Simulation summary

According to SevenNet-l3i5 (machine-learned potential), Co<sub>3</sub>Rh<sub>3</sub>V<sub>2</sub> (R-3m, No. 166) (1 + 1 superlattice) has a formation energy of -0.19 eV atom⁻¹.
According to PBEsol, Ga<sub>4</sub>LaPt<sub>4</sub>Y (P4mm, No. 99) (1 + 1 superlattice) has a formation energy of -0.97 eV atom⁻¹.
At the PBEsol level, TaMoC2 (P-6m2) (3 + 3 superlattice) shows a DOS within ~0.4 eV of E<sub>F</sub> of 0.494 states/eV per atom.
At the rev-vdW-DF2 level, SSeTa<sub>2</sub>Te<sub>6</sub>Zr<sub>2</sub> (P3m1, No. 156) (2 + 2 superlattice) shows a formation energy of -0.75 eV atom⁻¹.
According to AM05, AgBPt (P-3m1, No. 164) (4 + 4 superlattice) has a DOS within ~0.4 eV of E<sub>F</sub> of 0.392 states/eV per atom.
According to GAM, Br<sub>3</sub>Cl<sub>3</sub>GeLiNaPb (R3, No. 146) (2 + 2 superlattice) has an atomic volume of 32.0 A^3/atom.
According to PET-OMat-S (machine-learned potential), FeTa<sub>2</sub>V (P4/mmm, No. 123) has a bulk elastic modulus of 194 GPa.
According to HISS, 2H-Ag has a DOS within ~0.4 eV of E<sub>F</sub> of 0.232 states/eV per atom, a VRH shear modulus G of 27.73 GPa, a Young's modulus (Voigt–Reuss–Hill average) of 75.34 GPa, a stiffness matrix element C11 of 134.2 GPa, a stiffness matrix element C12 of 80.61 GPa and a stiffness matrix element C13 of 55.74 GPa. When Ag (Fm-3m) is measured, the shear modulus is 30.3 GPa (293 K, isotropic aggregate). When Ag (fcc, Fm-3m) is measured, the Young's modulus is 82.7 GPa.
According to r2SCAN, AlInK<sub>2</sub>Sb<sub>2</sub> (Cm, No. 8) (3 + 3 superlattice) has a directionally averaged hole effective mass (harmonic mean) of 0.474 m0.
According to HSE06, Al<sub>3</sub>Pt<sub>3</sub>Ti<sub>2</sub> (R-3m, No. 166) (2 + 2 superlattice) (remark: doubtful: the average over energy may be far from the value at the Fermi level itself, and can even change the other way) has a DOS within ~0.4 eV of E<sub>F</sub> of 0.479 states/eV per atom.
At the PET-OMat-S (machine-learned potential) level, L21 AlNi<sub>2</sub>Ta shows a formation energy of -0.47 eV atom⁻¹.
At the r2SCAN level, Ba<sub>2</sub>Ga<sub>6</sub>GeSi (Aem2, No. 39) (2 + 2 superlattice) shows a formation energy of -0.44 eV atom⁻¹.
According to PET-OMat-S (machine-learned potential), CoIrMoW (P4/mmm, No. 123) (1 + 1 superlattice) has a VRH shear modulus G of 132.0 GPa, a Young's modulus (Voigt–Reuss–Hill average) of 342.6 GPa, a stiffness matrix element C11 of 366.0 GPa, a stiffness matrix element C12 of 258.8 GPa, a stiffness matrix element C13 of 209.4 GPa and a stiffness matrix element C33 of 457.1 GPa.
According to optB88-vdW, CuPdSn (I4/mmm, No. 139) has a DOS within ~0.4 eV of E<sub>F</sub> of 0.382 states/eV per atom.
According to r2SCAN, Ge<sub>2</sub>Y (P6/mmm, No. 191) has a ρ<sub>calc</sub> of 6.021 g/cm³, an average nearest-neighbour interatomic distance of 2.744 Å, a lattice parameter a of 4.365 Å, a cell length c of 3.915 Å and an avg. distance from Ge to its 3 NNs of 2.520 Å. As measured, it has a = 3.935, c = 4.139 Å (AlB2 type).
According to r2SCAN+rVV10, Fe2Pt2NiAuCu2 (P-4m2) (1 + 1 superlattice) has a DOS within ~0.4 eV of E<sub>F</sub> of 0.412 states/eV per atom, a spin polarization near E<sub>F</sub> of -42.44 % and a maximum spin magnetic moment on a single atom of 3.325 μ_B.